Y2Mg7 (space group R-3m) was studied in r2SCAN meta-GGA, where its C11 equals 79.4 GPa, its C12 equals 24.3 GPa, its C13 equals 23.8 GPa, its C33 equals 77.0 GPa, its C44 equals 28.2 GPa and its C14 equals 2.0 GPa. Within r2SCAN meta-GGA, Pd2Pt2P (space group Ccc2) is found to have a C44 of 18.1 GPa, a C55 of 26.0 GPa and a C66 of 50.8 GPa.